LAK on r²SCAN geometries gives an O atom (bonded to 2 In and 1 Ga; 3.67 Å from the defect) at an O vacancy holding one H (charge -1; as H on metal; the missing O was bonded to 1 In, 1 Ga and 2 Zn; nearest metals Ga at 2.0 Å, In at 2.1 Å, Zn at 2.3 Å, Zn at 2.4 Å and In at 3.6 Å) in InGaZnO4 (amorphous) (remark: such values missed their lab check; a learned potential made the glass; it may ionize in a larger cell; metals trap two of the electrons, and in HSE06 such forms are almost never as stable as charge +1) a ¹⁷O quadrupole coupling C_Q (eQV_zz/h) of 5.03 MHz.